DFT results

crystal	symmetry	case	functional	remark	result
RbYbO2	R-3m	(10-14) surface, ending in O over RbYb, from the bulk band edges	HSE06	-	ionization potential 4.3 eV
Na₈Ga₂O₇	No. 14	missing O atom, reduced coordinates (0.04, 0.65, 0.61), position 4e	DD-RSH-CAM	further charges may be stable	transition level above valence band (+2/+1) 3.73 eV; transition level below conduction band (+2/+1) 2.58 eV; transition level above valence band (+1/0) 4.34 eV; transition level below conduction band (+1/0) 1.97 eV